DFT results

r²SCAN run on Rb3OsBr2F6 (space group P-3m1) finished: formation energy = -2.23 eV per atom
r²SCAN shifted to the HSE06 gap run on NaB3SeO7 (space group P21/c) finished: refractive index at long wavelengths = 1.60, electronic permittivity = 2.55, refractive index at 589 nm = 1.61, birefringence at long wavelengths = 0.088, birefringence at 589 nm = 0.095, Abbe number = 52